DFT results

| Formula | Space group | System | Method | Remark | Result |
|---|---|---|---|---|---|
| 4H-SiC | P63mc | Au on Si's site, on the hexagonal site of Si, net spin 2 μB at charge -1 and 1 μB at charge -2 | r2SCAN + one-dimensional multiphonon theory with HSE06 coupling | from an extrapolated curve; other routes probably dominate; such values missed their lab check badly, and real capture can be far faster | direct multiphonon capture cross-section at 300 K (electron capture at charge -1) 1.9e-19 cm²; direct multiphonon capture cross-section at 300 K (hole capture at charge -2) 3.4e-24 cm² |
| decomposition of chemisorbed or physisorbed Hf(NH2)I2 to surface-bound Hf(NH)I2 and H on Hf/N-terminated HfN(100) | - | - | harmonic transition-state theory on RPBE//rev-vdW-DF2 | the program warned about an electronic state; the barrier may be too low, as DFT didn't follow the whole path | log10 of the forward rate constant in s⁻¹ (200 °C) 7.3; log10 of the forward rate constant in s⁻¹ (300 °C) 8.3; log10 of the forward rate constant in s⁻¹ (400 °C) 9.0; log10 of the backward rate constant in s⁻¹ (300 °C, per site at unit coverages) 2.6 |
| gaseous GaCl3(OMe2) | - | name: trichloro(dimethyl ether)gallium | ωB97M-V//ωB97X-D3(BJ) | not checked against measurements | vertical ionization energy 11.09 eV; adiabatic ionization energy 10.19 eV; adiabatic electron affinity (the anion is in loosely held pieces) 1.13 eV; anion vertical detachment energy (the anion is in loosely held pieces) 3.44 eV |
| N-vacancy center plus extra H in the near-interface region of the Si3N4/Si(001) structure | - | 0.1 Å into the Si from interface 1 | HSE | one site in one model; includes a wider rearrangement of the stack; not checked against measurements | binding energy (positive if bound) relative to a free H atom (charge +1 before and after) 2.94 eV; binding energy (positive if bound) relative to a free H atom (charge 0 before and after) 3.43 eV; binding energy (positive if bound) relative to a free H atom (Fermi level at the VBM of Si) 3.08 eV; binding energy (positive if bound) relative to a free H atom (Fermi level at mid-gap of Si) 3.43 eV; binding energy (positive if bound) relative to a free H atom (Fermi level at the CBM of Si) 3.11 eV |
| amorphous In-Ga-Zn oxide (In:Ga:Zn = 2:1:2) | - | O atom (bonded to 2 Ga and 1 Zn; 3.21 Å from the defect) at an O vacancy (charge 0; the missing O was bonded to 1 In, 1 Ga and 2 Zn; nearest metals Zn at 1.6 Å, Ga at 1.8 Å, Zn at 1.8 Å, In at 2.9 Å and Zn at 3.4 Å) | r²SCAN | not checked against measurements; a learned potential made the glass; with the core hole its sign may differ | initial-state O 1s binding-energy shift (relative to its element's mean in the defect-free film) 0.28 eV; initial-state O 1s binding-energy shift (relative to the same atom without the defect) 0.04 eV |
| appearance of H⁺ from gaseous GaH3(NH3) under electron impact (co-products: GaH2(NH3) + 2 e⁻) | - | - | B2GP-PLYP-D3(BJ)//ωB97X-D3(BJ) | not checked against measurements | thermochemical threshold energy at 0 K 17.07 eV |
| In-Ga-O in the amorphous phase (In:Ga at. ratio 1:5) | - | Ga atom (neighbours O at 1.77, 1.83 and 1.93 Å; H at 1.75 Å; nearest metal Ga at 3.14 Å; 1.75 Å from the defect) with the most spin in its sphere at an O vacancy holding two H (charge +1; as H2; the missing O was bonded to 1 In and 2 Ga; nearest metals Ga at 1.9 Å, Ga at 2.2 Å, In at 2.4 Å, Ga at 3.3 Å and Ga at 3.6 Å) | LAK on r2SCAN geometries | a learned potential made the glass; this form is never the stable one in HSE06 | net s spin on the atom (in its PAW sphere) 0.072 electrons; net p spin on the atom (in its PAW sphere) 0.102 electrons; net d spin on the atom (in its PAW sphere) 0.014 electrons |
| gas-phase reaction Pb(NH2)4 → Pb(NH2)3 + NH2 | - | - | a collision-limit estimate on r2SCAN-D4//PBE0-D3(BJ) | not checked against measurements | log10 of an upper bound on the high-pressure rate constant in s⁻¹ (200 °C) 0.3; log10 of an upper bound on the high-pressure rate constant in s⁻¹ (300 °C) 3.4; log10 of an upper bound on the high-pressure rate constant in s⁻¹ (400 °C) 5.6 |
| a-TiO2 with an OH site density of 4.1 sites/nm² | - | reaction [C6H6N]* + Ti(NMe2)4 → NMe2* + [C6H6N]Ti(NMe2)3 (Ti(NMe2)4 = tetrakis(dimethylamido)titanium) at a full inhibitor layer of aniline (bound by aniline + OH* → C6H6N* + H2O; 2.7 per nm²), less one molecule per cell,, 1.46 nm² cell | HSE06-D3(BJ)//r2SCAN+rVV10 | not checked against measurements; one patch of a glass that a learned potential made | reaction energy (from the separated reactants to the adsorbed products) -1.17 eV; reaction energy (from the separated reactants to the separated products) 0.11 eV |
| clean cobalt (0001) surface | - | ordered monolayer of the phosphonic acid C6H7O3P (R-PO(OH)2 → RPO3* + H2, R = phenyl), 3.17 molecules per nm², 1 per cell | r2SCAN+rVV10 on rev-vdW-DF2 geometries | not checked against measurements | reaction energy per molecule (from the uncoated surface and the gas, negative if favourable) -1.79 eV; work function of the uncoated surface 5.10 eV |
| Cu on Zr's site in amorphous Ni50Zr50 | - | mean over sites | PBEsol on r2SCAN geometries | not checked against measurements; a learned potential made the glass; only 1 site gave a value; sites were chosen for an easy hop of the host's atom | binding energy to a neighbouring Zr vacancy (positive if they attract) -0.22 eV; barrier to hop into a neighbouring Zr vacancy 0.40 eV |
| freestanding (011)-oriented monoclinic Hf0.5Zr0.5O2 (P21/c) thin film with a thickness of 12 cation layers | - | Hf and Zr in alternate planes, bare | one-shot HSE06 on r2SCAN+rVV10 orbitals and geometries | not checked against measurements; the k-mesh can miss a band edge | electron affinity (from the bulk band edge, mean of both faces) 1.60 eV |